DFT results

With SevenNet-l3i5 (machine-learned potential), we obtain for Fe3Co4Ge2 in P-3m1 an E_form of -0.2 eV atom⁻¹. With r²SCAN, we obtain for RbK4AgAs2 in R-3m an E_form of -0.5 eV atom⁻¹.